Calculated properties

Bismuth diffusion via vacancies in hexagonal Ti (No. 194) (occupying the Ti lattice site, associated with a missing Ti atom) was studied in r²SCAN (remark: this method missed its lab check on differences between solutes), where its Q with thermal equilibrium vacancies equals 2.57 eV and its E<sub>a</sub> for diffusion at constant c<sub>v</sub> equals 0.23 eV.
the reaction Rh(Me-amd)(CO)* → Rh(Me-amd)* + CO* on Si-terminated MnP-type RhSi(011) (axes b < a < c) precovered with 15.2 Si per nm² (1.58 nm² cell, Me-amd: N,N'-dimethylacetamidinate) was studied in r2SCAN+rVV10//rev-vdW-DF2 (remark: the same calculation in rev-vdW-DF2 missed its lab check on clean surfaces' barriers; the surface itself rearranges; the barrier may be far too high, as the path may not begin at the reactant's lowest pose), where its E<sub>a</sub>,rev (from separately adsorbed products) equals 0.49 eV.
Within HSE, a Si atom (bonded to 3 Si at 2.31 to 2.33 Å and 1 Sb at 2.54 Å; bonded to the added Sb; 2.1 Å into the Si from the Si/SiO2 interface at the channel's upper face) at a Si dangling bond (backed by two Si and one O) with Sb in place of the Si (charge 0; 0.3 Å into the Si from the Si/SiO2 interface at the channel's upper face) in a stack of HfO2/SiO2 on Si(001) (remark: one small model of the interface) is found to have an IAO atomic charge of silicon in the electronic ground state of -0.16 e.
Within LAK on r2SCAN geometries, an O atom (bonded to 2 Ga and 1 Zn; 3.37 Å from the defect) at an O vacancy (charge 0; the missing O was bonded to 2 Ga and 1 Zn; nearest metals Ga at 1.0 Å, Ga at 2.0 Å, Zn at 2.4 Å, Zn at 3.1 Å and Zn at 3.6 Å) in amorphous In-Ga-Zn oxide (In:Ga:Zn = 1:3:6) (remark: such values missed their lab check; a learned potential made the glass) is found to have a ¹⁷O quadrupolar coupling constant C_Q of 3.59 MHz.
The etch step (*N)SiF3 + HF(g) + NH3(g) → *NH + NH3(g) + SiF4(g) (HF breaking the last Si-N back bond, with NH3 as the proton's relay; once the site has reacted with 2 HF) on β-Si<sub>3</sub>N<sub>4</sub>(0001) surface with 6.0 OH groups and 6.0 NH groups per nm² (periodic slab with a lateral area of 1.50 nm²) was studied in transition-state theory on rev-vdW-DF2//r2SCAN+rVV10 (remark: r2SCAN+rVV10 missed its lab check on barriers; a higher saddle may lie on the way; a proton is already shared or passed in the adsorbed state; the adsorbed state has already changed a bond; the surface is metastable, as it has a lower form), where its base-10 logarithm of the first-order rate constant in s⁻¹ for reaction of the adsorbed reactant at 25 °C equals -8.2 and its base-10 logarithm of the first-order rate constant in s⁻¹ for reaction of the adsorbed reactant at 250 °C equals 0.7.
Within GGA-PBEsol, the band of the O-H stretch of hydrogen-bonded OH bonded to Si (one mode per cell) at the reacting site after the step O-H* + MoOCl4 → O-MoOCl3* + HCl on hydroxylated α-cristobalite SiO<sub>2</sub>(101) (single silanols, 4.9 OH/nm²) (lateral cell size 1.6 nm²) (remark: not checked against measurements; the product may have lower forms) is found to have an infrared intensity per cell for polarization perpendicular to the surface of 190 km/mol.
Within ωB97M-V/SMD//B3LYP-D4, TS2 for NH<sub>3</sub>-assisted Ge–Si hydrolysis of Ge(OH)<sub>3</sub>-SiH<sub>3</sub> (SiGe cluster model) in water (3 further explicit waters, etchant at 1 mol/L, associative path; at this point: Ge-Si breaks) is found to have a Wiberg bond index (WBI) for the Ge-Si bond to the departing group of 0.10, an IAO partial charge of the central Ge of 1.74 e and a net atomic charge of the leaving Si from IAO population analysis of -0.29 e.
Within LDA on r2SCAN+rVV10 geometries, a capacitor at V = 0 (film: wurtzite AlN (0001), both electrodes: TiN (111) with Ti termination) (8 cation planes thick, rock-salt TiN strained to fit the film, abrupt single-domain model, with 1 N added for each outermost cation at its top interface, polarized away from the top interface) (remark: not checked against measurements; an electrode reconstructed) is found to have an out-of-plane electric field E<sub>film</sub> (negative if opposed to the polarization P) of -6.7 MV/cm.
Within ωB97M-V/C-PCM//B3LYP-D4, H<sub>3</sub>PO<sub>4</sub>-assisted hydrolysis of the Ge–Si bond in the SiGe cluster model GeH(OH)<sub>2</sub>-SiH<sub>3</sub> in aqueous solution (explicit solvation by 3 extra waters, 1 molar etchant, direct channel, not via an adduct) (remark: this method missed its lab check; ωB97M-V's barriers for Ge and SiGe are far above those from measured etch rates) is found to have a Gibbs free energy of activation ΔG‡ at 25 °C for the greatest climb from the reactants or any previously reached minimum of 180.3 kJ mol⁻¹ and a log10 of the pseudo-first-order Eyring rate constant per bond in s⁻¹ at 25 °C and 1 mol/L etchant of -18.8.
the reaction IrH(PF3)4* → Ir(PF3)4* + H* on Ir(111) precovered with 5.0 P per nm² (1.61 nm² cell) was studied in harmonic transition-state theory on optB88-vdW//rev-vdW-DF2 (remark: the same calculation in rev-vdW-DF2 missed its lab check on clean surfaces' barriers), where its 200 °C forward rate constant, log10(k/s⁻¹) equals -0.6, its 300 °C forward rate constant, log10(k/s⁻¹) equals 1.9, its 400 °C forward rate constant, log10(k/s⁻¹) equals 3.7, its base-10 logarithm of the per-site reverse rate constant in s⁻¹ at 300 °C and unit coverages equals -0.9 and its log10 of the reactive uptake coefficient per gas-surface collision at T = 300 °C equals -9.8.
Within r2SCAN+rVV10, the band of the bend of CH bonded to two C and Cu (mixed with the bend of CH bonded to two C; the 3rd highest in wavenumber of 8 such; 2 modes per cell) at the reacting site after the step RuCp2 → Ru(C5H5)* + C5H5* on Cu(111) (clean) (lateral cell size 0.9 nm²) (remark: such values missed their lab check in r2SCAN+rVV10; the product may have lower forms) is found to have a harmonic vibrational frequency (intensity-weighted average) of 1053 cm⁻¹.
Within LAK on r2SCAN geometries, InGaZnO<sub>4</sub> (space group R3m) doped with 1.4×10²¹ cm⁻³ Te on 11.1% of the Ga sites (crystal with separate Ga and Zn layers, neutral dopants in a periodic supercell, undoped r2SCAN lattice parameters, C<sub>s</sub> site symmetry, without SOC) (remark: not checked against measurements; another form is close in energy, and other methods may prefer it) is found to have a mean energy of the minority-spin Te p level in the conduction band (above the valence band edge) of 3.00 eV, a bottom of the minority-spin Te p level in the conduction band (above the valence band edge) of 2.84 eV, a top of the minority-spin Te p level in the conduction band (above the valence band edge) of 3.06 eV, a filling of the minority-spin Te p level in the conduction band of 0.0 % and a share on Te of the minority-spin Te p level in the conduction band of 45 %.
Within B3LYP-D4/C-PCM, the second transition state in the aqueous cleavage of the Si-N bond of Si(OPO(OH)2)(OH)2-NHSiH3 (a cluster model of nitride in phosphoric acid) by water (helped by NH3) (3 further explicit waters, etchant at 1 mol/L, associative path; at this point: Si-N breaks) is found to have a Si–N distance to the leaving group of 2.662 Å and an imaginary frequency (absolute value) of 76 cm⁻¹.
Within HSE06 on r2SCAN geometries, an O atom (bonded to 1 Ga and 2 Zn at 1.80 to 1.97 Å) in amorphous gallium-zinc oxide (2:1 Ga:Zn) (quenched sample no. 7, free of defects) (remark: such values missed their lab check; a learned potential made the glass) is found to have a ¹⁷O quadrupolar coupling constant C_Q of 4.41 MHz.
Aluminum on the antimony site in orthorhombic Sb<sub>2</sub>S<sub>3</sub> (at the 4c position, 5 × S at ⟨d⟩ = 2.70 Å, Δμ = 0 for every species exchanged, relative to its elemental phase) was studied in r2SCAN+rVV10 with HSE06 band edges (remark: a lower state may be missing; not checked against measurements), where its formation energy with the Fermi level at midgap equals -1.73 eV and its most stable charge state with the Fermi level at midgap equals 0.00 e.
An O atom (bonded to 4 In; 2.86 Å from the defect) at an O vacancy (charge 0; the missing O was bonded to 3 In and 1 Ga; nearest metals In at 1.7 Å, Ga at 1.8 Å, In at 2.2 Å, In at 2.6 Å and Ga at 3.0 Å) in amorphous indium-gallium oxide (1:1 In:Ga) was studied in r²SCAN (remark: not checked against measurements; a learned potential made the glass; with the core hole its sign may differ), where its initial-state ΔBE(O 1s) vs. the O mean in the defect-free film equals -0.32 eV and its O 1s BE shift (initial state only, same atom, defective minus pristine) equals 0.04 eV.
The aluminum-vacancy pair (Al<sub>Si</sub>–V<sub>C</sub>) in 4H-SiC (No. 186) (h site of C, k site of Si, net magnetization 0 μB in the +1 charge state and 1 μB in the 0 charge state, +1 charge state in a metastable structure) was studied in HISS, where its configuration coordinate displacement ΔQ for the +1/0 transition equals 1.37 amu^½ Å and its ΔR<sub>max</sub> between charge states +1 and 0 equals 0.13 Å.
Within HSE06 on r2SCAN geometries, a Ga atom (neighbours O at 1.82, 1.83, 1.83 and 1.94 Å; nearest metal In at 3.06 Å; 3.17 Å from the defect) at interstitial H (charge +1; as a hydroxyl; nearest metals Ga at 2.5 Å, In at 2.5 Å, Ga at 2.7 Å, In at 2.7 Å and Ga at 3.0 Å) in amorphous indium-gallium oxide (3:1 In:Ga) (remark: such values missed their lab check; a learned potential made the glass; includes a lasting rearrangement of the glass) is found to have a ⁷¹Ga C_Q of 27.0 MHz and an asymmetry parameter η of the electric field gradient tensor of 0.07.
Within a mean-field microkinetic model on RPBE//rev-vdW-DF2 (worse than guessing on published processes), thermal ALD of Ru on Ru(0001) using RuO<sub>4</sub> and SiH<sub>4</sub> (doses: 10 Pa for 2 s then 100 Pa for 10 s, with 5 s purges) (remark: this model missed its lab check; no growth of Ru, with solid SiO2 favoured; that may be false, as this functional puts deposition too far uphill) is found to have a net number of Ru atoms deposited per unit area per cycle at 300 °C of 0.00 atoms/nm².
A Ga atom (bonded to 4 O; 3.22 Å from the defect) at interstitial H (charge -1; as H on metal; nearest metals Ga at 1.6 Å, Ga at 2.3 Å, Ga at 3.0 Å, Ga at 3.1 Å and Ga at 3.2 Å) in amorphous Ga<sub>2</sub>O<sub>3</sub> (a-Ga<sub>2</sub>O<sub>3</sub>) was studied in HSE06 on r2SCAN geometries (remark: such values missed their lab check; a learned potential made the glass; usually not the lowest form at this charge), where its ⁷¹Ga C_Q equals -18.9 MHz.
Re on Al's site in Ni2Al3 (P-3m1) (the lowest of the inequivalent sites, rich limits set by the pure elements or spontaneous vacancies, ignoring other compounds) was studied in RPBE on r2SCAN geometries (remark: not checked against measurements), where its dissolution energy of Re from bulk Re (Ni-rich) equals 1.47 eV and its dissolution energy of Re from bulk Re (Al-rich) equals 2.46 eV.
Within DD-PBE0 on HSE06 geometries, zinc on the titanium site in rutile (TiO<sub>2</sub>) (charge -1, spin 1/2, about Cs symmetry, nucleus: Zn with 6 O at 2.05 to 2.11 Å, part of the defect, 2.11 Å from the atom with the most spin) (remark: this charge is never the stable one) is found to have a ⁶⁷Zn quadrupolar coupling constant C<sub>Q</sub> of 5.53 MHz and a N↑ − N↓ in the atom's Voronoi cell of 0.000 electrons.
A C atom (bonded to 3 H and F) of intact adsorbed CH3F on bare α-Al2O3(0001) (coverage 0.73 per nm²) was studied in r2SCAN ΔSCF on r2SCAN+rVV10 geometries (remark: not checked against measurements), where its initial-state component of the C 1s core-level binding energy shift, referenced to C bonded to 3 H and F in isolated gas-phase CH<sub>3</sub>F equals 1.23 eV.
An O atom (bonded to H and C; donating an H bond to O) of intact adsorbed acetylacetone (enol) on bare zinc-blende ZnS(110) (adsorbate coverage of 0.82 per nm²) was studied in PBEsol ΔSCF on r2SCAN+rVV10 geometries (remark: its lab check passed, but had no case like this), where its E<sub>B</sub>(O 1s) (adsorbate-free surface E<sub>vac</sub> = 0, calibrated to one experimental line) equals 539.15 eV.